We ran HSE06 on Zn substituting for Ir (4-fold site) in Mg2Ir5CuB2 [P4/mbm] (1 in 20) (remark: doubtful) and found that its DOS within ~0.4 eV of E_F is 0.245 states/eV per atom. We ran PBEsol on a Sb dopant on a Si site in AlB2-type yttrium disilicide (1 in 24) and found that its substitution energy E_sub is 1.26 eV. We ran PBEsol on the (11-20) ordered Ag3In0.5Al0.5 surface [R-3] (11.5 Å film) and found that its γ_surf is 0.96 J/m². When P substituting for S (site 1 of 2) in Ge4SSe3 [Pm] (1 in 4) is calculated with HSE06 (remark: doubtful: it includes the strain energy of another functional's geometry), the substitution energy E_sub is 1.55 eV.